First-principles data

Within LAK on r2SCAN geometries, a Zn atom (bonded to 5 O at 1.94 to 2.25 Å) in amorphous In-Ga-Zn oxide (In:Ga:Zn = 2:1:3) (defect-free, quenched sample 2) (remark: such values missed their lab check; a learned potential made the glass) is found to have a ⁶⁷Zn quadrupolar coupling constant C_Q of -25.9 MHz.
the O-site F dopant in a-InGaZnO$_{4}$ (O site with Ga–O = 1.86 Å, Zn–O = 1.97 Å and In–O = 2.21 Å before defect formation) was studied in DD-PBE0 (remark: a learned potential made the glass; not checked against measurements; one site in one model; includes a lasting rearrangement of the glass), where its (1+/1−) CTL below the CBM equals -0.45 eV.
Within ωB97X-D3(BJ), gaseous AlCl3(NH3)⁻ (doublet, anion of: amminetrichloroaluminium) is found to have a centre-to-ligand Al–Cl distance of 2.130 Å, an aluminum–nitrogen distance of 1.954 Å, a smallest Cl–Al–Cl bond angle of 112 deg, a widest Cl–Al–Cl angle of 113 deg and a θ_Cl-Al-N of 106 deg.
Within HSE06 (partly with r2SCAN force constants) + T-matrix and Boltzmann transport, a substitutional oxygen impurity (O$_\text{Ge}$) in Ge (charge q = 0, with off-site relaxation of O, n$_{def}$ = 1×10²⁰ cm⁻³) (remark: the same calculation in r2SCAN missed its lab check; from a small supercell, whose images affect the defect strongly; rough, as an atom is too loosely held to be harmonic; rough, as it relaxed to another structure than r2SCAN's; that move may be an artifact of one k-point; rough, as its distortion may be an artifact of one k-point) is found to have a phonon thermal conductivity at 200 K of 25.5 W m-1 K-1, a phonon thermal conductivity at 400 K of 17.2 W m-1 K-1 and a phonon thermal conductivity at 600 K of 13.2 W m-1 K-1.
The reaction MoOF4 → MoOF3* + F* at a full inhibitor layer of aniline (bound by aniline + OH* → C6H6N* + H2O; 4.5 per nm²) on amorphous Al$_{2}$O$_{3}$ with 7.2 OH/nm² (slab cell with a surface area of 1.11 nm²) was studied in optB88-vdW//r2SCAN+rVV10 (remark: not checked against measurements; in the adsorbed product the ligand only bridges to the surface; one patch of a glass that a learned potential made; the slab has a lower form), where its adsorbed-product state energy with respect to the isolated reactants equals -0.10 eV.
Co-doped polar orthorhombic ZrO$_{2}$ (Pca2₁) with Co on 6.25% of cation sites and charge-compensating vacancies on 3.12% of O sites (cell and ions relaxed to zero stress, single Zr$_{30}$Co$_{2}$O$_{62}$ SQS cell) was studied in r2SCAN+rVV10, where its average volume per cation equals 33.87 Å3, its mean anion polar displacement (fluorite reference) equals 0.259 Å and its M$_{tot}$ per cell (spin only, FM start) equals 6 μB.
Within harmonic transition-state theory on RPBE//rev-vdW-DF2, *MoO$_{2}$Cl$_{2}$ → *MoO$_{2}$Cl + *Cl on Mo(110) predosed with hydrogen to 5.3 atoms nm⁻² (lateral cell area: 1.12 nm²) (remark: it may split as it lands; may be too fast, as any rise to the separated fragments isn't counted) is found to have a log₁₀ of the forward rate constant k$_{f}$ (s⁻¹) at 200 °C of 7.8, a log₁₀ of the forward rate constant k$_{f}$ (s⁻¹) at 300 °C of 8.7 and a log₁₀ of the forward rate constant k$_{f}$ (s⁻¹) at 400 °C of 9.3.
Within LDA, tetragonal HfO$_{2}$:Al,Nb (P42/nmc, 6.25% Al and 6.25% Nb relative to all cations) (ε$_{xx}$ = ε$_{yy}$ = -2% referred to the polar phase's (001) plane, this phase's own lowest-energy orientation, one SQS realization, Hf$_{28}$Al$_{2}$Nb$_{2}$O$_{64}$) (remark: not checked against measurements; the tetragonal cell is distorted, and is tetragonal only on average) is found to have a minimum pseudocubic lattice parameter of 4.842 Å, a median of the three pseudocubic lattice parameters of 5.075 Å and a longest pseudocubic lattice parameter of 5.195 Å.
the transition state of the gas-phase ligand exchange Ni(CH2CHCH2)2 + Zn(C2H5)2 → Ni(CH2CHCH2)(C2H5) + Zn(CH2CHCH2)(C2H5) (singlet path) was studied in ωB97X-D3(BJ), where its r_Ni–C (breaking bond) equals 2.03 Å, its Ni-C Mayer bond order (breaking bond) equals 1.28, its r_Zn–C (breaking bond) equals 2.17 Å, its Zn-C Mayer bond order (breaking bond) equals 0.49, its Ni-C distance (forming bond) equals 2.15 Å and its Ni–C Mayer bond order (forming bond) equals 0.50.
Within ωB97M-V/C-PCM//B3LYP-D4 with no outer waters, the stepwise complex formation reaction [SnCl$_{2}$(H$_{2}$O)$_{4}$]²⁺ + Cl⁻ ⇌ [SnCl$_{3}$(H$_{2}$O)$_{3}$]⁺ + H$_{2}$O in aqueous medium (remark: the same calculation in ωB97M-V/SMD missed its lab check) is found to have a binding constant expressed as log10 K at 25 °C of 21.4.
interstitial H in amorphous In-Ga-Zn oxide (In:Ga:Zn = 1:1:4) was studied in HSE06 (relaxed in HSE06) + transition-state theory with r2SCAN prefactors (remark: a learned potential made the glass; the activation energy is too high, to judge by measurements), where its std. dev. over samples of the defect's diffusion activation energy, q = +1, 100–400 °C equals 0.14 eV.
the aqueous cleavage of the Si-O bond of Si(CH2Cl)(OH)2-OSiH3 (a cluster model of a low-k film or a silane's monolayer) by acid hydrolysis with H3O⁺ (3 additional explicit water molecules, 1 M etchant, associative mechanism) was studied in B3LYP-D4/C-PCM (remark: this method missed its lab check; probably too high, as the hydronium must stay beside the bond), where its Gibbs free energy rise ΔG (25 °C, between the two barrier-defining points of ωB97M-V) equals 102.1 kJ mol⁻¹.
a 5-layer stack of MoS2 in AbA BcB AbA BaB AcA stacking (sites lettered from the bottom, anions in capitals) was studied in optB86b-vdW (remark: not checked against measurements), where its interplanar spacing across the van der Waals gap between layers 1 and 2 from the bottom equals 3.037 Å, its interplanar spacing across the van der Waals gap between layers 2 and 3 from the bottom equals 3.037 Å, its interplanar spacing across the van der Waals gap between layers 3 and 4 from the bottom equals 3.059 Å and its interplanar spacing across the van der Waals gap between layers 4 and 5 from the bottom equals 3.038 Å.
a pair of neutral P and In atoms in vacuum (lowest electronic state found, head-on collision, vs. center-of-mass energy) was studied in scalar-relativistic MP2 (remark: not checked against measurements), where its distance of closest approach at 1 eV equals 1.852 Å, its distance of closest approach at 3 eV equals 1.737 Å, its distance of closest approach at 10 eV equals 1.541 Å, its distance of closest approach at 30 eV equals 1.301 Å, its distance of closest approach at 100 eV equals 1.022 Å and its distance of closest approach at 300 eV equals 0.795 Å.
(0001)-oriented wurtzite AlN between shorted (001)-oriented iridium electrodes (single-domain film of 8 cation layers, abrupt interfaces, fcc-Ir coherently strained to the film) was studied in RPBE on r2SCAN+rVV10 geometries (remark: the same calculation in r2SCAN+rVV10 missed its lab check; includes any change in the interface's bonding), where its ΔΦ$_{B}$ for electrons (P away from electrode − P toward electrode) equals -0.51 eV.
Within ωB97M-V/SMD//B3LYP-D4, the aqueous cleavage of the Si-O bond of Si(OH)2F-OSiH3 (a cluster model of SiO2) by water (helped by acetic acid) (3 additional explicit water molecules, 1 M etchant, associative mechanism) (remark: this method missed its lab check; the change with temperature is unreliable) is found to have a ΔG‡ at 80 °C (maximum rise in G from the reactants or any prior minimum) of 64.3 kJ mol⁻¹ and a common logarithm of the transition-state theory (TST) rate per bond per second in 1 molar etchant at 80 °C of 3.4.
an intermediate in the gas-phase ligand-exchange reaction RhCl(CO)$_{2}$ + AlH$_{3}$ → RhH(CO)$_{2}$ + AlH$_{2}$Cl (singlet, both breaking and forming bonds present) was studied in PW6B95-D3(BJ)//ωB97X-D3(BJ) (remark: not checked against measurements), where its ΔH(298 K) relative to separated reactants equals -240.7 kJ mol⁻¹.
Within rev-vdW-DF2, the transition state for diffusion of H into the Si-terminated tetragonal MoSi2(112) surface (the most weakly bound atom of an adsorbed layer of 9.7 H atoms/nm² (8 per cell), with the others left on the surface, between its most stable site up to 2.15 Å deep and that 2.15 to 4.3 Å deep) is found to have a signed vertical distance of H above the clean slab's top atoms of -2.80 Å, a r(H–nearest Si) of 1.68 Å, a d(H–H) to the nearest other atom of the adlayer of 4.31 Å and a partial charge on H from Bader analysis of -0.51 e.
A Zn atom (neighbours O at 1.89, 1.99 and 2.00 Å; nearest metal Zn at 2.85 Å; 2.96 Å from the defect) at an O vacancy (charge +1; the missing O was bonded to 2 Ga and 1 Zn; nearest metals Ga at 1.7 Å, Ga at 2.9 Å, Zn at 3.0 Å, Ga at 3.0 Å and Ga at 3.7 Å) in amorphous Ga-Zn-O with Ga:Zn = 1:1 was studied in r2SCAN (remark: a learned potential made the glass; this form is never the stable one in HSE06), where its s-projected atomic spin population (PAW sphere) equals 0.001 electrons, its n$_{p}$↑ − n$_{p}$↓ within the atomic PAW sphere equals 0.000 electrons and its on-site d spin population (PAW sphere) equals 0.001 electrons.
Within transition-state theory on PBEsol with r2SCAN+rVV10's prefactor, a single Rh adatom at an A step (with a square microfacet) of Cu(111) (remark: the same calculation in r2SCAN+rVV10 missed its lab check on barriers; the adatom is metastable, as it's lower once it enters or rearranges the surface; the prefactor is assumed, and may be tenfold off; only a scale, as the barrier is under 3 kT) is found to have a step-edge exchange rate per path for adatom descent at 250 °C of 2.4e+11 s⁻¹ and a step-edge exchange rate per path for adatom descent at 400 °C of 4e+11 s⁻¹.
The band of the symmetric Si-H stretch of SiH2 bonded to C and Si (one mode per cell) at the reacting site before the step SiH2CH3* → SiH* + CH4(g) (at two bonded surface atoms (Si-SiH2CH3 and Si-H)) on otherwise H-covered Si(110) (1.3 nm² cell) was studied in r2SCAN+rVV10, where its bond length averaged over the stretching bonds equals 1.486 Å and its Cartesian IFC between the bonded atoms in the bond direction equals 16.4 eV/Å².
Al-doped rutile TiO$_{2}$ with 2 Al replacing Ti and 1 O vacancy per 8 formula units (most stable configuration found, (110)-oriented film coherently strained on RuO$_{2}$, Cm symmetry) was studied in PBEsol (remark: not checked against measurements), where its lowest Γ-point optical phonon frequency (23-atom cell, no LO-TO splitting) equals 58 1/cm and its maximum zone-center optical frequency ω$_{max}$ for the 23-atom cell excluding LO-TO splitting equals 843 1/cm.
gaseous CFBrI (name: bromofluoroiodomethyl radical) was studied in r2SCAN-D4//ωB97X-D3(BJ), where its adiabatic IE equals 7.84 eV.
Within r2SCAN+rVV10, the reaction Si-N + H2S → Si-SH + H-N of one molecule with one Si-N bond in Si$_{3}$N$_{4}$ with an amorphous structure (before reaction, molecule next to a 1.65 Å scissile bond chosen as representative, where the attacked silicon has 4 N ligands and the leaving nitrogen binds 2 Si at 129° to the bond) (remark: a learned potential made the glass) is found to have a Bader charge on Si at the site of attack of 3.11 e, an atoms-in-molecules (AIM) net charge of the leaving nitrogen of -2.23 e, an AIM charge on the sulfur atom from the reactant molecule of 0.13 e and a Bader effective charge of the H atom that undergoes transfer of -0.14 e.
the gas-phase dissociative ionization e⁻ + CHClBr → CHCl⁺ + Br + 2 e⁻ was studied in ωB97M-V//ωB97X-D3(BJ) (remark: not checked against measurements), where its thermochemical reaction threshold ΔE(0 K) equals 12.00 eV.
Within rev-vdW-DF2, Pt(CH3)2(cod) adsorbed on Si-terminated PtSi(011) (axes b < a < c) (cod: 1,5-cyclooctadiene) (remark: this method missed its lab check) is found to have an adsorption energy (negative values indicate binding) of -2.03 eV and a formation energy w.r.t. Pt(s) + CH$_{4}$(g) + H$_{2}$(g) of 7.89 eV.
Within rev-vdW-DF2, C$_{2}$H$_{4}$ adsorbed on the Rh(211) surface (remark: this method missed its lab check) is found to have an adsorption energy (negative values indicate binding) of -1.63 eV and a formation energy ΔE$_{f}$ with respect to gaseous CH$_{4}$ and H$_{2}$ of 0.73 eV.
Within r2SCAN-D4//ωB97X-D3(BJ), the gas-phase dissociative electron attachment e⁻ + ZnMeI → ZnMe⁻ + I (remark: not checked against measurements) is found to have a thermochemical reaction threshold ΔE(0 K) of 2.73 eV.
NiAs-type NbS [P63/mmc] (r2SCAN structure) was studied in PBEsol (remark: the lattice has imaginary phonons at 295 K in one or more functionals), where its a-axis ρ₀λ figure of merit in the constant-mean-free-path approximation equals 7.82 ×10⁻¹⁶ Ω m², its ρ₀λ product along c (constant mean free path approximation) equals 8.16 ×10⁻¹⁶ Ω m² and its ρ·λ (constant-MFP model, with ρ taken as 3/Tr σ) equals 7.93 ×10⁻¹⁶ Ω m².
Ga_Au at the ISF on the (111) plane in Au [No. 225] was studied in r2SCAN (VASP) (remark: not checked against measurements), where its E$_{seg}$ at the site nearest the fault plane, negative for binding equals -0.038 eV.
Within r2SCAN, an O atom (bonded to 3 In and 1 Zn; 2.77 Å from the defect) at interstitial H (charge -1; as H on metal; nearest metals In at 1.8 Å, In at 2.0 Å, In at 2.9 Å, In at 2.9 Å and In at 3.0 Å) in amorphous In-Zn-O with In:Zn = 1:1 (remark: not checked against measurements; a learned potential made the glass; usually not the lowest form at this charge; without the cell's charged background, about 0.2 eV higher per unit of positive charge; with the core hole its sign may differ) is found to have an O 1s BE shift (initial state only) vs. mean O BE of the defect-free film of -0.18 eV and a defect-induced initial-state shift in the O 1s binding energy of the same atom of -0.05 eV.
The reaction Ge (adatom) + In (top layer) → Ge (top layer) + In (adatom) (an adatom's exchange into the top layer) on clean InN (11$\bar{2}$0) facet (lateral cell area of 1.40 nm²) was studied in rev-vdW-DF2//r2SCAN+rVV10 (remark: not checked against measurements), where its activation energy E$_{a}$ equals 0.68 eV and its reverse barrier from an intermediate equals 2.03 eV.